Simulation summary

formula & space group & method & real relative permittivity (n² − k²) at 633 nm & dielectric loss factor ε″ at 633 nm wavelength \\
\hline
La2AgZn & Fm-3m & DFT (r2SCAN) & -4.4 & 16 \\
orthorhombic HgNa$_{2}$Pb & Cmcm, no. 63 & DFT (r2SCAN) & -10 & 21 \\
1T-HfTe$_{2}$ & - & r2SCAN+rVV10 & -4.5 & 15 \\
tetragonal NbPd$_{2}$V & P4/mmm, no. 123 & DFT (r2SCAN) & -7.9 & 23 \\
cubic Au$_{4}$BiSr & F$\bar{4}$3m, no. 216 & DFT (r2SCAN) & 2.6 & 20 \\
orthorhombic NiScZn$_{4}$ & Pmma, no. 51 & DFT (r2SCAN) & -4.8 & 17 \\
rhombohedral AuPdSe$_{2}$ & R$\bar{3}$m, no. 166 & DFT (r2SCAN) & 3.9 & 16 \\
orthorhombic AlGa$_{2}$Ni$_{5}$ & Cmmm, no. 65 & DFT (r2SCAN) & -9.7 & 17 \\